Computed values

r2SCAN+rVV10 gives the (30-1) surface of Ag3Ge3P6SiSn [Cm, monoclinic] (remark: may be polar) a γ_surf of 1.10 J/m2.
r2SCAN+rVV10 gives AsInSe2Ta2 [P-6m2, hexagonal] a V/N of 21.3 Å^3/atom.